Fe2V3Sb(PO4)6 (P1) | r²SCAN+U | elastic stiffness C11: 223 GPa | elastic stiffness C12: 108 GPa | elastic stiffness C13: 97.1 GPa | elastic stiffness C22: 237 GPa | elastic stiffness C23: 103 GPa | elastic stiffness C33: 214 GPa
TiNi6Al6 (Immm) | r2SCAN meta-GGA | Drude plasma energy ħΩ_p: 2.98 eV | root-mean-square Fermi velocity: 2.89 ×10⁵ m/s | ρ_0λ product: 18.7 ×10⁻¹⁶ Ω m² | lowest plasma frequency ω_p: 2.35 eV | max. plasma freq.: 3.89 eV | product of resistivity and electron mean free path along the most favourable axis: 12.5 ×10⁻¹⁶ Ω m²
Rb2GeBr2F4 (I4/mmm) | r²SCAN+rVV10 | volume: 24.1 Å³/atom
Ir3Cu (R-3m) | r2SCAN meta-GGA | elastic shear modulus: 167 GPa | Young's modulus: 425 GPa | Poisson's ratio: 0.27 | volumetric mass density: 19.4 g cm⁻³ | bulk modulus under hydrostatic loading: 311 GPa | universal anisotropy factor A_U: 0.53